Q: What does PBE0-D3(BJ)//ωB97X-D3(BJ) give for the gas-phase dissociation WO2(OEt)2 → WO(OEt)2 + O (remark: not checked against measurements)?
A: The bond dissociation energy at 0 K is 6.92 eV.